{"compound": "WIrO₄", "space_group": "Cmmm", "system": "-0.5% biaxial strain in the (100) plane", "method": "DFT-r2SCAN", "average volume per atom [Å³ per atom]": 11}
{"compound": "TlRhS2", "space_group": "R3m", "method": "BEEF-vdW", "average volume per atom [Å³ per atom]": 21}
{"compound": "PbSn₅S₆", "space_group": "C2/m", "method": "WC", "average volume per atom [Å³ per atom]": 24}
{"compound": "InAl3PBi3", "space_group": "Pmm2", "method": "DFT-PBEsol", "average volume per atom [Å³ per atom]": 30}